Calculated properties

Task: estimate the r²SCAN on HSE06 geometries result for the Mn–vacancy complex (MnGa–VN) in wurtzite GaN [P63mc, No. 186] (charge +2, spin 3/2, about Cs symmetry, nucleus: Ga with 4 N at 1.93 to 1.99 Å, 3.17 Å from the atom with the most spin, mean of 2 alike) (remark: may be spin-contaminated).
Answer: ⁶⁹Ga quadrupole coupling constant 11.3 MHz and net unpaired spin inside the atomic Voronoi polyhedron 0.010 electrons

Q: What does DD-PBE0 on HSE06 geometries give for Mg on Ga's site next to Zn on Ga's site in beta-Ga2O3 [C2/m] (charge -1, spin 1/2, on the Ga site with 4 O at a mean 1.84 Å and the Ga site with 6 O at a mean 2.00 Å, about C1 symmetry, nucleus: Ga with 6 O at 1.94 to 2.10 Å, 3.4 Å from the atom with the most spin)?
A: The ⁶⁹Ga quadrupole coupling constant is -13.5 MHz and the net unpaired spin inside the atomic Voronoi polyhedron is -0.001 electrons.